DFT results

Calculations on S_O (3-fold site) in antarcticite (CaH12O6Cl2) (1 of 12 replaced) with r²SCAN+D3(BJ)-ATM yield a ΔE_sub of 3.22 eV. Calculations on Nb_Ti in hexagonal Ti2GaN [No. 194] (1 of 16 replaced) with PBEsol yield a ΔE_sub of 0.94 eV. With r2SCAN, we obtain for V substituting for Nb (site 2 of 2) in NbIr [Pmma] (1 in 12) a ΔE_sub of 0.22 eV. With MACE-MPA-0 (machine-learned potential), we obtain for Cd substituting for Zn (site 1 of 4) in Zn6SeTe5 [Pmm2] (1 in 12) a ΔE_sub of 0.10 eV. With r²SCAN+SOC, we obtain for Sb substituting for Sn in Ag6InSn [P-6m2] (1 in 6) (remark: doubtful: it includes the strain energy of another functional's geometry) a ΔE_sub of 0.18 eV. Calculations on Pd_Rh in cubic Hf2RuRh [No. 225] (1 of 8 replaced) with r²SCAN+rVV10 yield a ΔE_sub of 0.63 eV. Calculations on Ga substituting for Ge in Cu2ZnGeTe4 [I-4] (1 in 5) with r2SCAN yield a ΔE_sub of -0.98 eV. Calculations on B-site Zn in monoclinic Ga₂BAs₂Sb [Cm, no. 8] (substituted fraction x = 1/5) with LDA (remark: doubtful: it includes the strain energy of another functional's geometry) yield a ΔE_sub of -0.28 eV. Calculations on F_Cl in trigonal KLiPdCl6 [No. 149] (1 of 36 replaced) with PET-MAD-S 1.6 (machine-learned potential) yield a ΔE_sub of -1.44 eV. With r2SCAN, we obtain for In substituting for Si (11-fold site) in Ni2Si [P-62m] (1 in 9) a ΔE_sub of 1.89 eV. Calculations on Se_Sb (site 2 of 5) in orthorhombic In4Ga4As3Sb5 [No. 25] (1 of 10 replaced) with HSE06 (remark: doubtful: it includes the strain energy of another functional's geometry) yield a ΔE_sub of -0.03 eV. Calculations on Cu_Ir in tetragonal IrPt [No. 129] (1 of 16 replaced) with r2SCAN yield a ΔE_sub of -0.02 eV.